Calculated properties

When the surface reaction SiH2I2* → SiH2I* + I* on CsCl-type RuSi (110), Ru/Si-terminated, carrying 12.3 O per nm² beforehand (0.97 nm² cell) is calculated with harmonic transition-state theory on optB88-vdW//rev-vdW-DF2 (remark: the same calculation in rev-vdW-DF2 missed its lab check on clean surfaces' barriers; the layer has a lower arrangement that the search missed; the surface itself rearranges; counts from the reactant's rearranged layer; the search may have missed a lower arrangement of the layer; may include a further rebuilding of the surface), the log10 of the reactive sticking coefficient at 300 °C, neglecting site blocking by the layer is -10.8.
We ran rev-vdW-DF2 on HCOO adsorbed on Ru(10-15) precovered with 0.6 cymene per nm² (1.69 nm² cell, cymene: p-cymene) (remark: this method missed its lab check on clean surfaces; the search may have missed a lower arrangement of the layer) and found that its formation energy E_f with respect to gaseous H2O, CH4 and H2 is 0.09 eV.
We ran binary-encounter-Bethe (BEB) theory on G0W0 levels//ωB97X-D3(BJ) on gaseous SnCp (name: (cyclopentadienyl)tin) (remark: not checked against measurements) and found that its electron energy E_max at peak ionization cross section is 60 eV.
When the band of the S-H stretch of hydrogen-bonded SH2 bonded to Zn (one mode per cell) at the reacting site after the step S-H* + HfCl4 → S-HfCl3* + HCl on H2S-covered zinc-blende ZnS(110) (one molecule per topmost Zn, degree of dissociation into SH and H equal to 1/3) (1.2 nm² cell) is calculated with GGA-PBEsol (remark: the product may have lower forms), the harmonic wavenumber is 1967 cm⁻¹.
When the recoil ejection of WO from the surface of (2×1) O overlayer of 0.5 ML coverage on W(110), O in threefold hollows (kick along the outward normal to the group WO as a whole with ligands that it shared with its neighbours, which has 10 W-W and 2 O-W bonds to the surface and whose W lies 1.20 Å below the highest atom, 1.13 nm² cell at 0 K) is calculated with r2SCAN molecular dynamics (remark: this method missed its lab check on differences between elements' cohesive energies; the threshold for a recoil of one of its atoms alone could be quite different), the threshold recoil energy (at which the W leaves as W) is 10.5 eV.
When the gas-phase reaction BBrF2 + HF → BF3 + HBr is calculated with PBE0-D3(BJ)//ωB97X-D3(BJ), the ΔH_rxn at 298 K is -74.4 kJ mol⁻¹.
We ran r2SCAN+rVV10 on a single Ru adatom at a close-packed step of Au(100) (remark: this method missed its lab check on metal adatoms; the adatom is metastable, as it's lower once it enters or rearranges the surface) and found that its adatom adsorption energy at the lower step edge, referenced to the isolated atom (negative if bound) is -4.166 eV.
We ran r2SCAN ΔSCF on r2SCAN+rVV10 geometries on a surface Ga atom (bonded to 5 O; 1.6 Å below the adsorbate-free surface's top heavy atom) beside the adsorbed product of the step O-H* + Si2Cl6 → O-Si(SiCl3)Cl2* + HCl (SiCl3 = trichlorosilyl) on hydroxyl-covered β-Ga2O3(010) slab with 5.8 terminal and 5.8 bridging OH per nm² of surface (coverage 0.73 per nm²) (remark: its lab check passed, but had no case like this; the product may have lower forms) and found that its Ga 2p3/2 BE shift from the substrate signal is 0.33 eV, its Ga 2p3/2 BE shift from the substrate line (initial-state part only) is 0.24 eV and its Ga 2p3/2 core-level shift from the substrate line (final-state part only) is 0.09 eV.
When the fourth transition state in the aqueous cleavage of the Si-N bond of Si(NH2)(OH)2-N(SiH3)2 (a cluster model of silicon nitride) by OH⁻ with N(CH3)4⁺ (3 further explicit waters, etchant at 1 mol/L, its parts already together, associative path; at this point: Si-N breaks and H transfer) is calculated with B3LYP-D4/C-PCM, the length of the Si–N bond to the leaving group is 2.559 Å and the magnitude of the imaginary vibrational frequency is 135 cm⁻¹.
We ran r2SCAN on HSE06 geometries on a Fe_Al center in aluminium nitride (charge +1, spin 2, about C3v symmetry, nucleus: N with 1 Fe at 1.89 Å and 3 Al at 1.95 Å, 1.89 Å from the atom with the most spin) and found that its quadrupolar coupling constant C_Q for nitrogen-14 is 3.35 MHz and its net unpaired spin inside the atomic Voronoi polyhedron is -0.065 electrons.
We ran r²SCAN on a substitutional nitrogen impurity (N_O) in an amorphous oxide of Ga and Zn in the atomic ratio 1:2 (mean over sites) (remark: a learned potential made the glass; not checked against measurements, and a related check on crystals missed) and found that its (+/−) thermodynamic transition level above the valence band edge is 0.54 eV.
When the surface reaction ZrI4* + AlCl2* → AlCl2I* + ZrI3* on an Al-terminated (110) slab of D0_23 ZrAl3 is calculated with harmonic transition-state theory on optB88-vdW//rev-vdW-DF2 (remark: the same calculation in rev-vdW-DF2 missed its lab check on barriers), the log10 of the forward rate constant in s⁻¹ at 200 °C, per site at unit coverages is 8.4, the log10 of the forward rate constant in s⁻¹ at 300 °C, per site at unit coverages is 9.1, the log10 of the forward rate constant in s⁻¹ at 400 °C, per site at unit coverages is 9.6 and the log10(k_rev/s⁻¹) at 300 °C, per site at unit coverages is 10.7.
We ran r2SCAN ΔSCF on r2SCAN+rVV10 geometries on a C atom (bonded to 3 H and O; one of 3 alike) of intact adsorbed SiPh(OMe)3 on bare Cu(111) (coverage 0.67 per nm²) (remark: its lab check passed, but had no case like this) and found that its C 1s binding energy (referenced to the Fermi level, calibrated to one measured line) is 286.67 eV.
We ran LC-ωPBE on a Si_3≡C• defect near the interface of SiO2 on the polar faces of 4H-SiC (0.8 Å into the 4H-SiC from interface 2, the C face, (000-1), of 4H-SiC against SiO2, total charge 0, reaction: C• + NH3 → C-NH2 + H) (remark: one path at one site in one model; not checked against measurements) and found that its E_IS relative to neutral DB + NH3(g) is 1.11 eV, its energy of the transition state with respect to the neutral dangling bond plus free NH3 is 3.13 eV and its E_FS relative to neutral DB + NH3(g) is 2.05 eV.
When an MFM capacitor of wurtzite-structure Al0.67Sc0.33N (0001) on Pt(111) and under Pd(111), with the electrodes shorted (8 cation planes thick, ordered alloy with zigzag chains of the rarer cation, fcc Pt and fcc Pd strained to fit the film, abrupt single-domain model) is calculated with spin-polarized r2SCAN+rVV10 on geometries relaxed without spin (remark: not checked against measurements), the [E(P↑) − E(P↓)]/A is 0.15 J/m².
When a free-standing HfO2 slab (parent phase: monoclinic P21/c, orientation: (-111), cation layers: 6) (with 2 H2O taken up on each face, doped with 1 Ti for Hf per 44 Å² cell, dopants in the middle layers) is calculated with r2SCAN+rVV10 (remark: not checked against measurements; sensitive to the arrangement of H; the k-mesh can miss a band edge), the ionisation potential referenced to the higher of the two faces' vacuum levels is 6.54 eV, the ionization energy (IE) on the side with the lower vacuum energy is 6.44 eV, the electron affinity referenced to the higher of the slab's two vacuum levels is 3.19 eV, the electron affinity χ at the face with the lower vacuum level is 3.09 eV and the calculated VBM–CBM gap (counting any surface states) is 3.34 eV.